DFT results

SnTa3O8 in P2
functional: GGA-PBEsol
remark: doubtful: two programs disagree under PBEsol
imaginary refractive index (193 nm): 1.628

PdAu5Ag4 in Cmmm
functional: r²SCAN
mean distance to the closest neighbouring atom: 2.870 angstrom
a-axis length: 4.076 angstrom
b: 20.55 angstrom
unit-cell parameter c: 4.082 angstrom
⟨d⟩ from the Ag site to its 12 NNs: 2.884 angstrom

copper aluminium disulphide in P63/mmc
functional: r²SCAN
theoretical minimum direct band gap: 2.038 eV
measured: CuAlS2 (I-42d): band gap 3.6 eV (direct)

NiIr5 in Cmmm
functional: DFT-LDA
theoretical Eg: 0.0 eV

AuCaBa2 in Pmmn, -2.4% biaxial strain parallel to (100)
functional: rMGGAC
theoretical Eg: 0.0 eV

GaCoSrO6 in P312
functional: PET-OMat-S (machine-learned potential)
bulk modulus B0: 84 GPa

selenium monosulfide in P1, +3% biaxial strain parallel to (001)
functional: HSE06+D3
theoretical minimum direct band gap: 3.175 eV
energy relative to the unstrained structure: 1.531 meV atom⁻¹
average in-plane normal stress (+ tensile, − compressive): 0.299 GPa

ZrHf2Pb2O8 in C2/m, under 10 GPa pressure
functional: r²SCAN
V/N: 14 Å³ per atom

Ba2CuInO3S in P4/nmm, +1.5% shear strain between [110] and [001]
functional: HSE
median optical excitation energy: 7.787 eV

Zn6STe5 in P3m1
functional: GGA-PBEsol
theoretical minimum direct band gap: 0.498 eV

CsScSe2 in R-3m
functional: HSE
theoretical minimum direct band gap: 2.961 eV
hole conductivity effective mass (directional harmonic mean): 0.407 m0

ScCa2AsO6 in Fm-3m
functional: HSE
theoretical minimum direct band gap: 5.779 eV